Calculated properties

r2SCAN run on Y3CCl3 in No. 214 finished: ratio of the second-greatest to the greatest of the three principal plasma energies = 1, share of sunlight that a flat surface absorbs = 64 %, transmittance of daylight through a film 200 nm thick = 0.00 %, plasmonic quality −ε1/ε2 at 555 nm = 0.00, reflectance at 555 nm = 23 %, contrast of the reflectance between polarisations at 555 nm = 0 points
r2SCAN run on ZrNi4Zn in No. 216 finished: ratio of the second-greatest to the greatest of the three principal plasma energies = 1, share of sunlight that a flat surface absorbs = 37 %, transmittance of daylight through a film 10 nm thick = 29 %, plasmonic quality −ε1/ε2 at 633 nm = 0.43, reflectance at 633 nm = 63 %, contrast of the reflectance between polarisations at 633 nm = 0 points
r2SCAN run on AuInAl in No. 166 finished: ratio of the second-greatest to the greatest of the three principal plasma energies = 1, share of sunlight that a flat surface absorbs = 30 %, transmittance of daylight through a film 10 nm thick = 30 %, plasmonic quality −ε1/ε2 at 350 nm = 1.07, reflectance at 350 nm = 68 %, contrast of the reflectance between polarisations at 350 nm = 5 points
r2SCAN run on NbTeS4 in P21/c finished: ratio of the second-greatest to the greatest of the three principal plasma energies = 0.96, share of sunlight that a flat surface absorbs = 51 %, transmittance of daylight through a film 10 nm thick = 81 %, plasmonic quality −ε1/ε2 at 633 nm = 0.00, reflectance at 633 nm = 51 %, contrast of the reflectance between polarisations at 633 nm = 42 points
r²SCAN+rVV10 run on InSn4Sb7 in No. 11 finished: ratio of the second-greatest to the greatest of the three principal plasma energies = 0.96, share of sunlight that a flat surface absorbs = 16 %, transmittance of daylight through a film 10 nm thick = 14 %, plasmonic quality −ε1/ε2 at 633 nm = 1.49, reflectance at 633 nm = 84 %, contrast of the reflectance between polarisations at 633 nm = 2 points
r2SCAN run on SrMg3Cd2 in P6/mmm finished: ratio of the second-greatest to the greatest of the three principal plasma energies = 0.91, share of sunlight that a flat surface absorbs = 26 %, transmittance of daylight through a film 10 nm thick = 29 %, plasmonic quality −ε1/ε2 at 350 nm = 1.34, reflectance at 350 nm = 68 %, contrast of the reflectance between polarisations at 350 nm = 1 points
r2SCAN run on Cu15O8 in No. 166 finished: ratio of the second-greatest to the greatest of the three principal plasma energies = 1, share of sunlight that a flat surface absorbs = 76 %, transmittance of daylight through a film 10 nm thick = 72 %, plasmonic quality −ε1/ε2 at 633 nm = 0.00, reflectance at 633 nm = 23 %, contrast of the reflectance between polarisations at 633 nm = 1 points
r2SCAN run on Pd4ZnAl3 in No. 146 finished: ratio of the second-greatest to the greatest of the three principal plasma energies = 1, share of sunlight that a flat surface absorbs = 37 %, transmittance of daylight through a film 10 nm thick = 35 %, plasmonic quality −ε1/ε2 at 800 nm = 0.57, reflectance at 800 nm = 61 %, contrast of the reflectance between polarisations at 800 nm = 5 points
r2SCAN run on γ-MoC finished: ratio of the second-greatest to the greatest of the three principal plasma energies = 1, share of sunlight that a flat surface absorbs = 52 %, transmittance of daylight through a film 10 nm thick = 20 %, plasmonic quality −ε1/ε2 at 633 nm = 0.00, reflectance at 633 nm = 47 %, contrast of the reflectance between polarisations at 633 nm = 7 points
r2SCAN run on Li4La3Pt4 in No. 71 finished: ratio of the second-greatest to the greatest of the three principal plasma energies = 0.95, share of sunlight that a flat surface absorbs = 45 %, transmittance of daylight through a film 10 nm thick = 48 %, plasmonic quality −ε1/ε2 at 633 nm = 0.28, reflectance at 633 nm = 48 %, contrast of the reflectance between polarisations at 633 nm = 8 points
r2SCAN run on Sc6SiS5 in No. 12 finished: ratio of the second-greatest to the greatest of the three principal plasma energies = 0.94, share of sunlight that a flat surface absorbs = 47 %, transmittance of daylight through a film 200 nm thick = 0.00 %, plasmonic quality −ε1/ε2 at 555 nm = 0.00, reflectance at 555 nm = 27 %, contrast of the reflectance between polarisations at 555 nm = 4 points
r2SCAN run on BaZnSbP in P4/nmm finished: ratio of the second-greatest to the greatest of the three principal plasma energies = 1, share of sunlight that a flat surface absorbs = 53 %, plasmonic quality −ε1/ε2 at 1064 nm = 1.57, reflectance at 1064 nm = 65 %, contrast of the reflectance between polarisations at 1064 nm = 59 points